rev-vdW-DF2 run on α-cristobalite SiO₂(101) surface with 4.9 single silanol groups per nm², band of the O-H stretch of OH bonded to Hf and Si (one mode per cell) at the reacting site after the step Hf-O-H* + Ti(OMe)4 → Hf-O-Ti(OMe)3* + MeOH (earlier: HfCl4 binds at O-H and loses Cl as HCl, then H2O replaces the grafted group's Cl with OH, releasing HCl (three times)), lateral cell size 1.6 nm² (remark: the product may have lower forms) finished: mean bond distance of the stretching bonds = 0.979 Å